Simulation summary

Crystal; Space group; Case; Method; Remark; Result
Al1 In3 O6; R3; Pb(Al), 1 out of 4; PBE; doubtful; "net spin magnetization integrated over the cell 0.480 μ_B; maximum local spin moment 0.103 μ_B"
tetragonal SrC2; -; V(C) (q = 0), 48-site supercell; PBE+D3; doubtful: the moment doesn't fit the electron count, so bands are partly filled on this k-mesh; "net spin magnetization integrated over the cell 2.355 μ_B; maximum local spin moment 1.680 μ_B"
rutile-type SiO2; -; P(O), 1 out of 16; MS2; -; "net spin magnetization integrated over the cell 1 μ_B; maximum local spin moment 0.418 μ_B"
K5 Te3; I4/m; V(K) (q = 0) (15-fold site), 32-site supercell; r2SCAN; -; "net spin magnetization integrated over the cell 0.992 μ_B; maximum local spin moment 0.116 μ_B"
Al1 As1; -; V(Al) (q = 0), 32-site supercell; r2SCAN; doubtful: the moment doesn't fit the electron count, so bands are partly filled on this k-mesh; "net spin magnetization integrated over the cell 1.805 μ_B; maximum local spin moment 0.197 μ_B"
Hf1 O8 Zr3; I-42m; Ta(Zr) (site 1 of 2), 1 out of 12; r2SCAN+D3(BJ); -; net spin magnetization integrated over the cell 1 μ_B
γ-Ge3N4; Fd-3m; In substituting for Ge (4-fold site), 16.7% In; LDA; -; "net spin magnetization integrated over the cell 0.994 μ_B; maximum local spin moment 0.179 μ_B"
Cl2 Co1 H4 O2; C2/m; Fe(Co), 1 out of 4; WC; -; "net spin magnetization integrated over the cell 13 μ_B; maximum local spin moment 3.546 μ_B"